monoclinic gallium oxide, aluminum–oxygen complex (Al_Ga–O_i), charge -1, spin 1/2, on the Ga site with 6 O at a mean 2.00 Å, about C1 symmetry, nucleus: O with 2 Ga at 1.99 to 2.00 Å and 2 O at 2.12 to 2.13 Å, part of the defect and with the most spin by r2SCAN on HSE06 geometries (remark: this charge is never the stable one) → ¹⁷O CQ -8.97 MHz, local spin population from Voronoi analysis 0.655 electrons
Cl_O in amorphous In-Ga-Zn-O (In:Ga:Zn = 5:1:6), charge -1, as a chloride ion, with two electrons trapped near it, with Cl bonded to Zn at 2.34 Å, Zn at 2.40 Å, In at 2.84 Å by r²SCAN (remark: a learned potential made the glass; in a larger cell the conduction band may take its electrons) → highest harmonic LVM wavenumber of the defect in a rigid host 276 1/cm, Bader charge of that Cl -0.68 e
the aqueous equilibrium [Ru(C6H5O2)(H2O)4]²⁺ ⇌ [Ru(C6H4O2)(H2O)4]⁺ + H⁺, ligand, in any protonation state: catecholate by PBE0-D3(BJ)/SMD//B3LYP-D4 with 12 explicit outer waters (remark: the same calculation in ωB97M-V/SMD missed its lab check; the method's mean absolute error on like measurements is 2.2 log units) → −log Ka at 25 °C 0.7
underdense amorphous InGaZnO4 of density 4.75 g/cm³, In atom (with a share of the trapped electrons; neighbours O at 2.15, 2.18 and 2.19 Å; nearest metal Ga at 2.77 Å; 1.6 Å from the defect) at an O vacancy (charge 0; the missing O was bonded to 1 In and 1 Ga; nearest metals In at 1.6 Å, Ga at 1.6 Å, In at 3.2 Å, Zn at 3.6 Å and Ga at 3.8 Å) by HSE06 ΔSCF on r2SCAN geometries (remark: not checked against measurements; a learned potential made the glass) → In 3d core-level shift (CLS) from the mean In binding energy in the pristine film 0.19 eV
metathesis reaction MoF6 + SiH(CH3)3 → MoHF5 + SiF(CH3)3 in the gas phase by transition-state theory with Eckart tunneling on PBE0-D3(BJ)//ωB97X-D3(BJ) (remark: not checked against measurements; part of the path wasn't followed, so the barrier may be higher) → log₁₀ of the second-order rate constant (cm³ molecule⁻¹ s⁻¹) in the infinite-pressure limit at 100 °C -22.7, log₁₀ of the second-order rate constant (cm³ molecule⁻¹ s⁻¹) in the infinite-pressure limit at 200 °C -21.0, log₁₀ of the second-order rate constant (cm³ molecule⁻¹ s⁻¹) in the infinite-pressure limit at 300 °C -19.8, log₁₀ of the second-order rate constant (cm³ molecule⁻¹ s⁻¹) in the infinite-pressure limit at 400 °C -19.0
double-layer MoSSe with AbA BcB stacking order and S-terminated outer surfaces (planes S, Mo, Se, Se, Mo, S), site letters run upward, cations lowercase and anions uppercase, external field D/ε0 measured along the upward surface normal, nuclei fixed by r2SCAN+rVV10 (remark: not checked against measurements) → out-of-plane electronic polarizability per unit area divided by ε_0 (slope of potential step vs. field) 10.66 Å
Ge-Si cleavage by aqueous HO2⁻ (O-O bond preserved) in a GeH2(SiH3)-SiH3 cluster representing SiGe, direct mechanism with no adduct intermediate, 3 additional explicit waters, etchant concentration 1 mol/L by ωB97M-V/SMD//B3LYP-D4 (remark: this method missed its lab check) → Gibbs free energy of the reactant complex relative to the separated reactants at 25 °C 19.2 kJ/mol, relative free energy of the post-cleavage intermediate carrying a new group on its center (25 °C, sum of isolated reactants set to zero) 112.8 kJ/mol, G(TS2) − G(separated reactants) for H transfer at 25 °C 115.8 kJ/mol, Gibbs free energy change from the separated reactants to the product complex at 25 °C 22.2 kJ/mol
uncovered (110) face of molybdenum, C atom (bonded to 3 H and C; one of 2 alike) of intact adsorbed SiMe3(NEt2), coverage 0.89 × 10¹⁴ cm⁻² by r2SCAN+rVV10 → bond length d(C-H) 1.09 Å, interatomic distance between bonded C atoms 1.52 Å, vertical distance above the highest heavy atom of the adsorbate-free surface 4.1 Å
Σ7 (321)[-111] symmetric tilt grain boundary in bcc W by r²SCAN (remark: not checked against measurements) → W_sep (work of separation) 5.10 J/m²
WF6 adsorbed on a freestanding MoS2 monolayer with one S vacancy per 16 top-layer S sites, adsorbed as the whole molecule, 0.72 per square nanometre by RPBE-D3//r2SCAN+rVV10 (remark: not checked against measurements) → adsorption energy, negative when adsorption is favourable -0.38 eV
[Nb(O2)3(H2O)]⁻ anion in water, roughly capped octahedral, singlet, ligand bound by 6 O; ligand, in any protonation state: peroxide by ωB97M-V/SMD//B3LYP-D4 with 12 explicit outer waters → summed IAO partial charge of the outer waters -0.18 e
dissociation of adsorbed N2H4 into 2 adsorbed NH2 on Rh(111) at an acac precoverage of 1.9 nm⁻², 1.57 nm² cell, acac: acetylacetonate by RPBE//rev-vdW-DF2 (remark: not checked against measurements) → ΔE_rxn (species adsorbed separately) -0.96 eV
zinc-blende Si0.5Ge0.5, vacancy–fluorine complex (Vac_Ge–F_i), an ordered alloy, charge -1, spin 1, about Cs symmetry, nucleus: Si with 1 F at 1.63 Å and 3 Si at 2.34 Å, part of the defect, 4.12 Å from the atom with the most spin by PBEsol on HSE06 geometries (remark: the isotropic part lacks core polarization) → isotropic hyperfine constant a(²⁹Si) -0.56 MHz, b(²⁹Si) (A∥ = a + 2b) 0.30 MHz
third transition state in the aqueous cleavage of the Si-O bond of Si(OH)F2-OH by HF2⁻, 3 further explicit waters, etchant at 1 mol/L, associative path; at this point: Si-O breaks and H transfer by B3LYP-D4/C-PCM → Si(central)–O(leaving) bond length 2.516 Å, magnitude of the imaginary wavenumber 88 1/cm
pair of neutral Al and Co atoms in vacuum, zero of energy at infinitely separated atoms, lowest electronic state obtained by scalar-relativistic Hartree-Fock (remark: not checked against measurements) → interaction energy at a separation of 0.45 Å 956.9 eV, interaction energy at a separation of 0.5 Å 707.1 eV, interaction energy at a separation of 0.6 Å 409.6 eV, interaction energy at a separation of 0.7 Å 250.9 eV, interaction energy at a separation of 0.8 Å 153.4 eV, interaction energy at a separation of 0.9 Å 93.40 eV
amorphous In-Ga-Zn-O (In:Ga:Zn = 1:4:1), O atom (bonded to 1 In and 3 Ga; to 1 In and 2 Ga without the defect; 3.01 Å from the defect) at an O vacancy holding one H (charge +1; as H on metal; the missing O was bonded to 3 Ga; nearest metals Ga at 1.8 Å, Ga at 2.3 Å, Ga at 2.8 Å, Ga at 3.0 Å and Ga at 3.1 Å) by r²SCAN (remark: such values missed their lab check; a learned potential made the glass) → electric quadrupole coupling constant C_Q of the O-17 nucleus 4.96 MHz, electric-field-gradient (EFG) asymmetry η 0.33
Al3Sc (scandium trialuminide) in Pm-3m, Cr substituting for Sc at the (111) antiphase boundary, 1/2[1-10] translation across the fault plane by r²SCAN → Bader charge on Cr at the site closest to the fault plane 0.04 e, d_min(Cr–X) at the site nearest the fault plane, X = any neighboring atom 2.702 Å, chromium Bader net charge away from the fault (bulk-like site) 0.21 e, distance between Cr and its closest neighboring atom, far from the fault 2.835 Å, defect relaxation volume away from the fault, in the bulk-like region -6.5 Å3
a-In-Ga-Zn-O (In:Ga:Zn = 2:3:1) containing an H_i defect, sample-averaged, EF = CBM, ½H2 reference by HSE06 (relaxed in HSE06) (remark: a learned potential made the glass; not checked against measurements) → site-minimum formation energy, charge +1 -1.00 eV, minimum E_form over sites (q = -1, non-hydride structures omitted at q = -1) 0.54 eV
amorphous GaZnO_x (Ga/Zn = 5/1), O atom (neighbours Ga at 1.79 Å (which has 3 O), Ga at 1.92 Å (5 O), Ga at 2.02 Å (5 O); 3.16 Å from the defect) at an O vacancy holding one H (charge 0; as H on metal; the missing O was bonded to 2 Ga and 1 Zn; nearest metals Ga at 1.8 Å, Ga at 2.0 Å, Zn at 2.4 Å, Ga at 3.1 Å and Ga at 3.1 Å) by r²SCAN (remark: a learned potential made the glass; this form is never the stable one in HSE06) → s-projected atomic spin population (PAW sphere) 0.004 electrons, l = 1 projected spin population in the atom's PAW augmentation sphere 0.084 electrons
the gas-phase ion-pair formation e⁻ + HfCp(NMe2) → Hf(NMe2)⁺ + Cp⁻ + e⁻ by r2SCAN-D4//ωB97X-D3(BJ) (remark: not checked against measurements) → thermodynamic threshold energy at 0 K 8.36 eV
a-HfO2 slab with 6.7 surface OH per nm², reaction O-H* + Hf(OtBu)4 → O-Hf(OtBu)3* + tBuOH (Hf(OtBu)4 = tetrakis(tert-butoxo)hafnium) at a full inhibitor layer of acetylacetone (enol) (bound by Hacac + OH* → C5H7O2* + H2O; 3.3 per nm²), 1.19 nm² of surface per supercell by r2SCAN+rVV10 (remark: not checked against measurements; from a constrained structure, not a true saddle; one patch of a glass that a learned potential made) → ΔE‡ relative to the separated reactants 3.13 eV, ΔETS, inhibited minus uninhibited surface, each at its best site 5.20 eV
Sn_Ni substitutional defect in the first atomic layer of the Ni-terminated δ-Ni2Si(100) surface, b < a < c setting by rev-vdW-DF2 (remark: this method missed its lab check on pure metals) → energy of segregation from the corresponding site 4.4 Å deep to this site (negative if favorable) -3.61 eV
CCHCHCHC(ads) on RhAl(110) with Al/Rh termination by r2SCAN+rVV10//rev-vdW-DF2 (remark: the same calculation in rev-vdW-DF2 missed its lab check) → E_f (vs. CH4(g), H2(g)) 7.19 eV
aqueous conversion of C2H6O7P2²⁻ (singlet, protonated at alcohol O and phosphoryl O ×2) to C2H6O7P2²⁻ (singlet, closed by a hydrogen bond from an acidic OH to another of its oxygens, protonated at alcohol O and phosphoryl O ×2), ligand, in any protonation state: 1-hydroxyethane-1,1-diphosphonate by ωB97M-V/SMD//B3LYP-D4 with no outer waters (remark: not checked against measurements) → standard-state Gibbs free energy change (25 °C) -16.5 kJ/mol